Computed values

| formula | space group | system | functional | remark | result |
|---|---|---|---|---|---|
| Hf3 S5 Te1 | - | free-standing 2D crystal | r²SCAN+rVV10 | - | theoretical maximum bandgap in the neighbourhood of the Fermi energy 0.392 eV; theoretical ε(lowest unoccupied) − ε(highest occupied) 0.392 eV |
| As2 Ga3 In2 N3 | #5 | - | DFT (PBEsol) | doubtful | Debye temperature from elastic constants 378.4 K |